DFT results

* TaNi₂Zn (P4/mmm): r2SCAN colour CIELAB (L*) 81, colour CIELAB (a*) -2, colour CIELAB (b*) 13, colour CIELAB (C*) 13
* Ba₂Ag₃Zn₂ (C2/m): r2SCAN colour CIELAB (L*) 82, colour CIELAB (a*) 1, colour CIELAB (b*) 0.00, colour CIELAB (C*) 1
* La₄AuIn (P2₁/m): r2SCAN energy of formation -0.53 eV per atom
* K₂MoO₃(SeO₃) (P2₁/c): HSE06 calculated least direct gap 4.81 eV, calculated band gap with spin-orbit coupling 4.77 eV
* FePd3Pt4 (I4/mmm): r2SCAN mean Bader charge (Fe) 1.02 e, mean Bader charge (Pd) 0.06 e, mean Bader charge (Pt) -0.30 e
* Mn₃CoPt₁₂ (P4/mmm): r2SCAN magnetisation 0.85 T, spin polarisation at Fermi level 21 %
* Mo₂Rh₃Pt₃ (P6̄m2): r2SCAN energy of formation -0.24 eV per atom
* Ni3Sn2Se2 (R-3m), 119Sn Mössbauer spectrum: r2SCAN mean isomer shift against CaSnO3 or SnO2 2.59 mm/s